First-principles data

r²SCAN+rVV10 predicts that Sn-substituted HfO2 with the tetragonal P42/nmc structure and an Sn cation fraction of 12.5% (unstressed, disorder represented by a single Hf28Sn4O64 quasirandom cell) (remark: the tetragonal cell is distorted, and is tetragonal only on average) has a Sn effective coordination number of 5.7, an average length of bonds to Sn of 2.062 angstrom, a Hf effective coordination number of 6.4, an average length of bonds to Hf of 2.127 angstrom, an O effective coordination number of 3.2 and an average length of bonds to O of 2.119 angstrom. r²SCAN+rVV10 gives ZrO2 (Pca2₁) doped with Sn at 6.25% of the cation sublattice (unstressed, disorder represented by a single Zr30Sn2O64 quasirandom cell) a Sn effective coordination number of 6.4, an average length of bonds to Sn of 2.114 angstrom, a Zr effective coordination number of 6.7, an average length of bonds to Zr of 2.146 angstrom, an O effective coordination number of 3.4 and an average length of bonds to O of 2.143 angstrom.